Calculated properties

Q: What does MS1 give for Ca5S4Se in C2/m?
A: The computed lowest direct band-gap energy E_dir is 3.316 eV.

Q: What does PBEsol give for the tetragonal ScTiPd₂(110) surface in #123 (4.5 Å film) (remark: doubtful)?
A: The density of states within about 0.2 eV of the Fermi energy is 1.135 states/eV per atom.

Task: estimate the HSE06 result for Zn2Cd2STe3 in Cmm2.
Answer: avg. distance from Zn to its 4 NNs 2.606 angstrom

Q: What does BEEF-vdW give for a tantalum dopant on a strontium site in monoclinic SrYZn₂Ga₂ in #12 (1 in 4)?
A: The density of states within about 0.4 eV of the Fermi energy is 0.377 states/eV per atom.

Q: What does LDA give for a neutral vacancy on the tungsten sublattice (site 2 of 2) in orthorhombic Ta₂W₃C₅ in #38 (30-atom cell)?
A: The density of states within about 0.4 eV of the Fermi energy is 0.441 states/eV per atom.

Task: estimate the rVV10 result for a nanosheet of trigonal ScInSnF₆ in #143 (2 layers).
Answer: computed lowest direct band-gap energy E_dir 2.375 eV

Task: estimate the RS-DDH result for a neutral vacancy on the sulfur sublattice (site 2 of 3) in monoclinic K₂Sn₂S₅ in #15 (36-atom cell).
Answer: computed max. energy gap near E_F 2.204 eV and computed ε(lowest unoccupied) − ε(highest occupied) 2.204 eV
Measurements on undoped K2Sn2S5 (monoclinic, C2/c) find a band gap of 2.36 eV.

Q: What does N12 give for a (101̄1)-cut slab of HfB₂ (about 15 Å thick, with V for the outermost Hf)?
A: The density of states within about 0.2 eV of the Fermi energy is 0.222 states/eV per atom.

Task: estimate the PET-OMAD-S (machine-learned potential) result for the monoclinic Ru₂Si(100) surface in #12 (4.9 Å film).
Answer: surface energy 2.8 J m⁻²

Task: estimate the LDA result for a neutral interstitial fluorine atom in trigonal Mg₂VI₆ in #162 (27-atom cell).
Answer: net spin magnetic moment per cell 8 μB and maximum site-projected spin moment 2.873 μB

Q: What does r2SCAN give for a neutral niobium-on-aluminum antisite defect (next to 6 Al and 8 Ru) in monoclinic Nb₂Ru₇Al₅ in #10 (28-atom cell)?
A: The average outward movement of the atoms coordinating the defect site is 0.019 angstrom and the greatest distance moved by any host atom is 0.051 angstrom.

Q: What does HSE06+D3(BJ) give for a nanosheet of orthorhombic LuScS₂Br₂ in #25 (1 layer)?
A: The E_vac − E_CBM is 4.1 eV.